Calculated properties

* TiSiNbGe3 (space group C2): rev-vdW-DF2 density of states within about 0.2 eV of the Fermi level 0.331 states/eV per atom